Calculated properties

| Formula | Space group | Functional | DOS near E_F (about ±0.4 eV) [states/eV per atom] |
|---|---|---|---|
| In5N2As2Sb | Cm, #8 | LDA | 0.154 |